{"compound": "As4SO3", "space_group": "P1", "method": "optB88-vdW", "remark": "doubtful: it includes the strain energy of another functional's geometry", "energy of mixing from AsS and AsO in the C2/m structure [meV/atom]": 32.51}